Calculated properties

| crystal | space group | case | functional | remark | result | observed |
|---|---|---|---|---|---|---|
| CdTe, doped with 10^20.7 cm⁻³ Li, grown at 1000 °C with anion share 0.98 | - | - | HSE (33% exact exchange) with PBEsol spin-orbit shift | - | acceptor ionization energy 0.0498 eV | - |
| AgNiSb2 | P-3m1 | - | r2SCAN | - | atomic volume 20.6 Å³/atom | - |
| H4MgN2 | I-42d | (213) face | r2SCAN+rVV10 | may be polar | surface energy σ 0.56 J m⁻² | - |
| AuNiSn2 | P-3m1 | - | r2SCAN | - | mass per unit volume 10.48 g/cm^3; energy relative to competing phases -27 meV/atom; atomization energy per atom 3.85 eV per atom; electronic density of states at the Fermi level N(EF) 0.47 per eV per atom | - |
| CuNiSi2Zr | P4/nmm | - | r2SCAN | - | ΔHf -0.69 eV per atom | - |
| Sb in Si(001) at +0.5% strain under H at Δμ = −0.28 eV | - | - | r2SCAN | - | surface energy (E_surf) 0.603 J m⁻²; clearing chemical potential -1.07 eV; phase-boundary distance 0.11 eV; E_seg -1.39 eV | - |
| BeN4Si2Sr | P-62c | - | DD-r2SCANH with spin-orbit coupling | - | theoretical energy band gap 5.04 eV | - |
| Al2CLi2O2 | R-3m | - | r2SCAN | - | net magnetic moment μ 0.00 μB/atom | - |
| LiAlGeO4 | Imma | (001) surface | r2SCAN | - | surface energy σ 1.42 J m⁻² | - |
| Mo2O9W | P21/m | - | r2SCAN+rVV10 | - | mass per unit volume 5.84 g/cm^3; energy relative to competing phases 43 meV/atom; atomization energy per atom 5.97 eV per atom | - |
| BAs, doped with 10^19 cm⁻³ Be, grown at 900 °C with anion share 0.5 and 10^−1 bar of hydrogen, annealed at 700 °C | - | - | VASP (PBEsol) | - | log10 of the p-type carrier density in 1/cm³ 19.00; acceptor ionization energy 0.0454 eV; log₁₀ of the solute saturation concentration in cm⁻³ 19.87; thermodynamic supersaturation -0.384 eV | - |
| Cd2Cl7Tl | R-3m | (10-11) face | r2SCAN+rVV10 | perhaps lowered by a distortion | surface energy σ 0.18 J m⁻² | - |
| GaAs with 40% AlAs, doped with 10^16.1 cm⁻³ C, grown at 500 °C with anion share 0.2 and 10^−1 bar of hydrogen, annealed at 400 °C | - | - | Our DFT code (r2SCAN) | - | log10 of the p-type carrier density in 1/cm³ 16.10; acceptor ionization energy 0.0357 eV; thermodynamic supersaturation 0.576 eV | - |
| Ni2PtRh2 | I4/mmm | - | r2SCAN | - | ΔHf -0.02 eV per atom | - |
| cesium niobate | I4/mmm | (110) face | r2SCAN+rVV10 | - | E_vac − E_VBM 3.44 eV | - |
| H2Pd2Zn | I4/mmm | - | PBE | - | atomic volume 10.2 Å³/atom | - |
| DyTaO4 | P2/c | - | r2SCAN | - | area-averaged γ of the equilibrium crystal shape (ECS) 1.08 J m⁻²; dominant facet family's share of the equilibrium crystal shape (ECS) area 41 %; ECS flatness 1.22; elongation of the Wulff polyhedron 1.4; degree of sphericity of the equilibrium crystal habit 0.88; formation energy at a particle size of 5 nm -3.474 eV per atom | - |
| CdLi2Se4Sn | Pmn21 | - | HSE06 | - | theoretical energy band gap 2.31 eV | CdLi2Se4Sn (orthorhombic): band gap 2.2 eV |
| GaAs:Mg ([Mg] = 10^17.9 cm⁻³, growth temperature 600 °C, anion share 0.5) | - | - | Our DFT code (r2SCAN) | - | log10 of the p-type carrier density in 1/cm³ 17.85; thermodynamic supersaturation -0.334 eV | - |
| IScSe | Pmmn | - | rev-vdW-DF2 | - | net magnetic moment μ 0.00 μB/atom | - |
| I6Mg2Pb | P-3m1 | - | r2SCAN+rVV10 | without LO-TO splitting | highest optical phonon frequency at Γ 275 cm^-1 | - |
| CoSiY | Pnma | - | r2SCAN+rVV10 | - | net magnetic moment μ 0.00 μB/atom | - |
| CaMg2Pd | Cmcm | - | r2SCAN | - | ΔHf -0.48 eV per atom | - |
| thallium magnesium chloride | R-3 | - | r2SCAN+rVV10 | - | net magnetic moment μ 0.00 μB/atom | - |